With rev-vdW-DF2 on r²SCAN+rVV10 geometries, we obtain for the reaction Si-C + H2S → Si-SH + H-C of one molecule with one Si-C bond in organosilicate glass (SiCOH) with 25% of the bridging O atoms replaced by CH2 (Si32C16O48H32 supercell) (one representative site, d(Si–C) = 1.85 Å, attacked Si bound to 2 O + 2 C, leaving C to 2 H + 2 Si, ∠Si–C–X = 110°, 110°, 111°) (remark: not checked against measurements; the glass is a bond-switching model) an energy of the molecule beside the bond before it reacts (relative to the free gas and the empty glass) of -0.57 eV.

Calculations on the reaction Si-O + NH3 → Si-NH2 + H-O of one molecule with one Si-O bond in Y2Si2O7 glass (one bond chosen as representative, 1.67 Å long, coordination 4 O at the attacked Si and 2 Si at the leaving O, angle at that O 123°) with rev-vdW-DF2 on r²SCAN+rVV10 geometries (remark: not checked against measurements; a learned potential made the glass; other bonds change too; the search is unsure in glasses with a metal) yield an energy of the molecule beside the bond before it reacts (relative to the free gas and the empty glass) of 2.18 eV.

Calculations on the reaction Al-O + H2 → Al-H + H-O of one molecule with one Al-O bond in LaAlO3 glass (attack on Al with 4 O ligands, at one bond of length 1.76 Å selected for a low TS, leaving O attached to 1 Al and 3 La at 84°, 123° and 131° relative to the bond) with r²SCAN on r²SCAN+rVV10 geometries (remark: not checked against measurements; a learned potential made the glass; other bonds change too; the search is unsure in glasses with a metal) yield an energy of the molecule beside the bond before it reacts (relative to the free gas and the empty glass) of 0.27 eV.

Calculations on the reaction Sn-O + HF → Sn-F + H-O of one molecule with one Sn-O bond in amorphous ZnSnO3 (at one 2.05 Å bond picked for a low transition state, with the attacked Sn bonded to 6 O, and the leaving O to 3 Sn at angles of 109° and 144° to the bond) with rev-vdW-DF2 on r²SCAN+rVV10 geometries (remark: not checked against measurements; a learned potential made the glass; the search is unsure in glasses with a metal; the energy may include a settling of the glass) yield an energy of the molecule beside the bond before it reacts (relative to the free gas and the empty glass) of -0.15 eV.

With r²SCAN+rVV10, we obtain for the reaction Si-Si + H2 → Si-H + H-Si of one molecule with one Si-Si bond in silicon-rich hydrogenated amorphous silicon nitride (SiN:H) with 13% H (modelled as Si52N56H16) (at one 2.26 Å bond picked for a low transition state, with the attacked Si bonded to 3 N and 1 Si, and the leaving Si to 3 N and 1 Si at angles of 96°, 109° and 122° to the bond) (remark: not checked against measurements; the glass is a bond-switching model) an energy of the molecule beside the bond before it reacts (relative to the free gas and the empty glass) of -0.15 eV.

With r²SCAN+rVV10, we obtain for the reaction Si-N + H2 → Si-H + H-N of one molecule with one Si-N bond in hydrogenated amorphous silicon carbonitride (SiCN:H) with 21% H (modelled as Si46N32C26H28) (at one 1.87 Å bond picked for a low transition state, with the attacked Si bonded to 3 N and 1 C, and the leaving N to 3 Si at angles of 108° and 133° to the bond) (remark: not checked against measurements; the glass is a bond-switching model; this glass's gap and easiest reactions may be those of defects) an energy of the molecule beside the bond before it reacts (relative to the free gas and the empty glass) of 1.00 eV.

With r²SCAN on r²SCAN+rVV10 geometries, we obtain for the reaction P-O + HCl → P-Cl + H-O of one molecule with one P-O bond in BPSG dielectric containing three boron and two phosphorus atoms per 14 silicon atoms (represented by Si28B6P4O75) (one representative 1.57 Å P–O bond in a 123° P–O–Si linkage, with 4 O ligands on the attacked P and 1 P and 1 Si on the leaving O) (remark: not checked against measurements; the glass is a bond-switching model) an energy of the molecule beside the bond before it reacts (relative to the free gas and the empty glass) of -0.24 eV.

Calculations on the reaction Zr-O + CH3OH → Zr-OCH3 + H-O of one molecule with one Zr-O bond in ZrO2 glass (one scissile bond of 2.02 Å selected for a low-lying transition state, with 6 O around the target Zr and 3 Zr around the leaving O, whose other bonds are at 130° and 132° to it) with PBE0-D3(BJ) on r²SCAN+rVV10 geometries (remark: not checked against measurements; a learned potential made the glass; other bonds change too; the search is unsure in glasses with a metal) yield an energy of the molecule beside the bond before it reacts (relative to the free gas and the empty glass) of 0.37 eV.

With r²SCAN+rVV10, we obtain for the reaction Hf-O + CH3OH → Hf-OCH3 + H-O of one molecule with one Hf-O bond in HfSiO4 glass (single typical site: bond length 2.02 Å, Hf under attack with 6 O neighbors, departing O with 3 Hf neighbors and angles to the bond of 113° and 147°) (remark: not checked against measurements; a learned potential made the glass; other bonds change too; the search is unsure in glasses with a metal) an energy of the molecule beside the bond before it reacts (relative to the free gas and the empty glass) of 0.06 eV.

Calculations on the reaction Si-O + CH3OH → Si-OCH3 + H-O of one molecule with one Si-O bond in amorphous Si2N2O (at one 1.64 Å bond picked as typical, with the attacked Si bonded to 1 O and 3 N, and the leaving O to 2 Si at an angle of 128° to the bond) with PBE0-D3(BJ) on r²SCAN+rVV10 geometries (remark: not checked against measurements; a learned potential made the glass; other bonds change too) yield an energy of the molecule beside the bond before it reacts (relative to the free gas and the empty glass) of 0.40 eV.